DFT results

| compound | symmetry | functional | strongest infrared line wavenumber [cm⁻¹] | intensity of the strongest IR band [km/mol] | infrared intensity sum [km/mol] | largest ω$_{LO}$ among the polar modes [cm⁻¹] |
|---|---|---|---|---|---|---|
| trigonal BaGaSnH | P3m1 | r²SCAN | 754 | 4523 | 7955 | 1292 |